Calculated properties

DFT-LDA run on MgHf4S8 (space group C2/m), neutral Hf vacancy (site 1 of 2), 26-atom cell, from the pure elements (remark: doubtful: it includes the strain energy of another functional's geometry) finished: defect formation enthalpy ΔHf = 4.02 eV
GGA-PBEsol run on tetragonal Ni3Fe2Mn (space group P4/mmm) finished: K0 = 216 GPa
r2SCAN+rVV10 run on hexagonal Al3LaGe2 (space group P6_3/mmc), neutral vacant Ge site (Va_Ge), pure-element reservoirs, 48-atom supercell (remark: doubtful: it includes the strain energy of another functional's geometry) finished: defect formation enthalpy ΔHf = 1.08 eV
GGA-PBEsol run on MgSiPAs (space group Cc), (010) surface, 4.1 Å film finished: ionization energy = 5.51 eV
AM05 run on rhombohedral PdBa6N (space group R-3), substitutional S impurity at the N site (S_N), on 1 of 4 sublattice sites finished: density of states within about 0.4 eV of the Fermi energy = 0.854 states/eV per atom
HSE run on tetragonal NbScSi (space group I4/mmm), neutral Sc antisite on the Nb site (Sc_Nb), supercell size: 30 atoms finished: density of states within about 0.4 eV of the Fermi energy = 0.691 states/eV per atom
HSE run on monoclinic Zn2SrK2S4 (space group C2/m), substitutional Se impurity at the S site (Se_S) (3-fold site), on 1 of 24 sublattice sites finished: a = 15.86 Å, b-axis lattice constant = 4.049 Å, c-axis length = 8.001 Å, doped-site bond distance d_avg, averaged over the 3 nearest neighbours = 2.561 Å, relative variation of the volume per atom = 0.300 %
GGA-PBEsol run on trigonal InIr2O6 (space group P-31m), (11-20) surface, 10.2 Å thick film (remark: doubtful: the cells may differ in a second way, such as a distortion that only some of them made, so their differences needn't come from the stated change) finished: density of states within about 0.2 eV of the Fermi energy = 0.454 states/eV per atom, highest spin magnetic moment among all atomic sites = 0.000 μ_B